Calculated properties

- Al₃GaP₃N (space group No. 38): HSE06 crystallographic density Dx 3.007 g cm⁻³, mean nearest-neighbour distance 2.143 Å, lattice parameter a 3.712 Å, b-axis lattice constant 7.405 Å, cell length c 10.35 Å, avg. NN distance at the N site (4 neighbors) 2.070 Å